* Ge3Si (space group P3m1), biaxial ε∥ = +1.5%, (0001) plane: Tersoff (force field) strain-induced change in total energy 5.768 meV atom⁻¹, mean biaxial stress (tension positive) 2.741 GPa
* Bi6TeSe5 (space group P3m1), -0.5% biaxial strain in the (0001) plane: PBE+D3(BJ) strain-induced change in total energy 0.374 meV atom⁻¹, mean biaxial stress (tension positive) -0.394 GPa
* NiPtCoMn (space group Pmmm), biaxially strained by +4.5% in the (001) plane, cell otherwise fixed: PET-OMat-S (machine-learned potential) strain-induced change in total energy 48.17 meV atom⁻¹, mean biaxial stress (tension positive) 12.35 GPa
* tetragonal ZrO2, uniaxially strained by +1.6% along [100]: GGA-PBEsol strain-induced change in total energy 1.932 meV atom⁻¹, stress along the uniaxial loading direction (positive for tension) 3.661 GPa
* MnCa3O4 (space group C2/m), biaxially strained by +1% in the (010) plane, cell otherwise fixed: rigid-ion Morse (force field) strain-induced change in total energy 2.207 meV atom⁻¹, mean biaxial stress (tension positive) 2.664 GPa
* CdZn3Te4 (space group P3m1), +1.5% uniaxial strain along [0001]: SevenNet-l3i5 (machine-learned potential) strain-induced change in total energy 1.524 meV atom⁻¹, stress along the uniaxial loading direction (positive for tension) 1.039 GPa
* RbCsSiBrI5 (space group Imm2), biaxial ε∥ = +2.4%, (001) plane: r²SCAN strain-induced change in total energy 1.802 meV atom⁻¹, mean biaxial stress (tension positive) 0.287 GPa
* Fe3Ni3O8 (space group Imm2), -1.6% uniaxial strain along [001]: MACE-MPA-0 (machine-learned potential) strain-induced change in total energy 1.129 meV atom⁻¹, stress along the uniaxial loading direction (positive for tension) -2.025 GPa
* LaYCl6 (space group P-6), biaxial ε∥ = +1%, (0001) plane: GGA-PBE strain-induced change in total energy 0.492 meV atom⁻¹, mean biaxial stress (tension positive) 0.296 GPa
* Heusler SnFe2Ti, +3.38% shear, axes [001] and [110]: GGA-PBE strain-induced change in total energy 5.296 meV atom⁻¹, shear stress 3.669 GPa
* Sn2GeSi3N8 (space group Pm), uniaxially strained by +2.4% along [001], zero transverse strain: SevenNet-0 (machine-learned potential) strain-induced change in total energy 4.807 meV atom⁻¹, stress along the uniaxial loading direction (positive for tension) 5.089 GPa
* Y2BiO2 (space group I4/mmm), +1.5% biaxial strain in the (001) plane: PET-OMAD-S (machine-learned potential) strain-induced change in total energy 5.056 meV atom⁻¹, mean biaxial stress (tension positive) 2.618 GPa
* In2PAs (space group R3m), biaxial ε∥ = -1.2%, (11-20) plane: GGA-PBE strain-induced change in total energy 2.723 meV atom⁻¹, mean biaxial stress (tension positive) -1.310 GPa
* SnIn2Cu2Sb (space group P-4m2), biaxial ε∥ = +4.5%, (001) plane: SevenNet-0 (machine-learned potential) strain-induced change in total energy 19.45 meV atom⁻¹, mean biaxial stress (tension positive) 2.853 GPa
* GaAl3O6 (space group Pm), +2.4% biaxial strain in the (001) plane: GGA-PBEsol strain-induced change in total energy 16.28 meV atom⁻¹, mean biaxial stress (tension positive) 11.24 GPa
* MoWS4, sheet, +0.75% in-plane uniaxial strain perpendicular to the shortest lattice vector: GGA-PBE strain-induced change in total energy 0.687 meV atom⁻¹, in-plane uniaxial stress (+ tensile, − compressive) 0.963 N/m
* HfZrPb2O6 (space group Pmm2), uniaxially strained by -0.8% along [001]: CHGNet 0.3.0 (machine-learned potential) strain-induced change in total energy 0.343 meV atom⁻¹, stress along the uniaxial loading direction (positive for tension) -0.921 GPa
* Ag6GaSb (space group Pmm2), -0.75% uniaxial strain along [100]: SevenNet-l3i5 (machine-learned potential) strain-induced change in total energy 0.105 meV atom⁻¹, stress along the uniaxial loading direction (positive for tension) -0.237 GPa
* MnS2 (space group Pnnm), +4.5% biaxial strain in the (001) plane: SevenNet-l3i5 (machine-learned potential) strain-induced change in total energy 27.68 meV atom⁻¹, mean biaxial stress (tension positive) 6.831 GPa
* trigonal Te (space group P3121), -1.5% uniaxial strain along [11-20]: r²SCAN strain-induced change in total energy 0.361 meV atom⁻¹, stress along the uniaxial loading direction (positive for tension) -0.205 GPa
* Ni2PtTeO6 (space group R3), uniaxially strained by -0.8% along [11-20]: MACE-MPA-0 (machine-learned potential) strain-induced change in total energy 0.305 meV atom⁻¹, stress along the uniaxial loading direction (positive for tension) -1.036 GPa
* Ti2Si3C5 (space group P3m1), uniaxially strained by +0.5% along [0001]: GGA-PBE (remark: doubtful: it includes the strain energy of another functional's geometry) strain-induced change in total energy -0.618 meV atom⁻¹
* Cd5STe4 (space group R3m), uniaxially strained by +1.6% along [11-20], zero transverse strain: Stillinger-Weber (force field) strain-induced change in total energy 1.957 meV atom⁻¹, stress along the uniaxial loading direction (positive for tension) 1.220 GPa
* MgZnO2 (space group R3m), -1.2% uniaxial strain along [11-20]: DFT-LDA strain-induced change in total energy 0.640 meV atom⁻¹, stress along the uniaxial loading direction (positive for tension) -1.508 GPa
* Ba2ZrTiO6 (space group P4/mmm), +1% biaxial strain in the (100) plane: PET-MAD-S 1.6 (machine-learned potential) strain-induced change in total energy 2.856 meV atom⁻¹, mean biaxial stress (tension positive) 3.252 GPa
* CrTi2VC4 (space group C2/m), +1.6% biaxial strain in the (100) plane, other dimensions held: MACE-MPA-0 (machine-learned potential) strain-induced change in total energy 9.510 meV atom⁻¹, mean biaxial stress (tension positive) 10.00 GPa
* Ni3Co2Fe5 (space group P2/m), uniaxially strained by -2% along [010]: PET-OMat-S (machine-learned potential) strain-induced change in total energy 2.164 meV atom⁻¹, stress along the uniaxial loading direction (positive for tension) -3.466 GPa
* MoWN2 (space group P63/mmc), uniaxially strained by +3% along [1-100]: MACE-MPA-0 (machine-learned potential) strain-induced change in total energy 14.36 meV atom⁻¹, stress along the uniaxial loading direction (positive for tension) 14.89 GPa
* C (space group R-3m), biaxial ε∥ = -1%, (0001) plane: GFN1-xTB (tight binding) strain-induced change in total energy 8.280 meV atom⁻¹, mean biaxial stress (tension positive) -15.60 GPa
* Ga5N2As3 (space group C2), -1% biaxial strain in the (100) plane: GGA-PBEsol strain-induced change in total energy 1.910 meV atom⁻¹, mean biaxial stress (tension positive) -1.764 GPa
* InAl2N3 (space group P3m1), +3% uniaxial strain along [11-20]: PBE0 (remark: doubtful: it includes the strain energy of another functional's geometry) strain-induced change in total energy 12.54 meV atom⁻¹
* TiZrS4 (space group P-3m1), +1.8% shear, axes [0001] and [1-100]: MACE-MPA-0+D3(BJ) (machine-learned potential) strain-induced change in total energy 0.145 meV atom⁻¹, shear stress 0.125 GPa